DFT results

[DFT (PBE)] Mo₃C [Cmcm], P = 6 GPa: volume = 12.7 Å³ per atom
[DFT (PBEsol)] cubic perovskite KCrF₃: formation energy = -2.46 eV per atom